Simulation summary

Crystal	Space group	Case	Method	Remark	Result
Ni2Si (nickel silicide)	#62	Nb atom occupying a Ni lattice site, the lowest of the inequivalent sites	optB86b-vdW on r2SCAN geometries	not checked against measurements	defect formation energy of dissolved Nb, chemical potentials fixed by bulk Nb and bulk Ni 0.90 eV
W/Cu(2 ML)/Ir(111) (single adatom, pseudomorphic film)	-	-	r2SCAN+rVV10	the adatom is metastable, as it's lower once it enters or rearranges the surface; it's partly embedded in the top layer; functionals disagree on its spin; the added element's arrangement is assumed	shortest interatomic distance to Cu at the equilibrium adsorption site (lowest in energy) 2.36 Å; adatom z coordinate at its ground-state site, with the clean surface's topmost atom at z = 0 0.87 Å; Bader charge in the most favourable adsorption site 0.41 e; adatom spin moment magnitude (Hirshfeld) at the preferred adsorption site 2.03 μB
amorphous In-Ga-Zn oxide (In:Ga:Zn = 1:2:1)	-	Ga atom (bonded to 4 O; 3.68 Å from the defect) at an O vacancy (charge +2; the missing O was bonded to 1 In, 1 Ga and 1 Zn; nearest metals In at 2.1 Å, Zn at 2.3 Å, Ga at 2.6 Å, Ga at 3.7 Å and Ga at 3.9 Å)	DFT (r2SCAN)	such values missed their lab check; a learned potential made the glass	NQCC C_Q for Ga-71 16.1 MHz; ηQ 0.66
amorphous In-Ga-Zn oxide (In:Ga:Zn = 5:1:3)	-	O atom (bonded to 2 In and 2 Zn; 3.61 Å from the defect) at interstitial H (charge -1; as a hydroxyl; nearest metals Zn at 2.3 Å, Zn at 2.4 Å, In at 2.5 Å, Zn at 2.7 Å and Ga at 2.8 Å)	LAK on r2SCAN geometries	such values missed their lab check; a learned potential made the glass; the structure isn't a minimum in HSE06; it may ionize in a larger cell; metals trap two of the electrons, and in HSE06 such forms are almost never as stable as charge +1; includes a lasting rearrangement of the glass; the sign means little, as η is near 1	¹⁷O quadrupolar coupling constant C_Q -2.68 MHz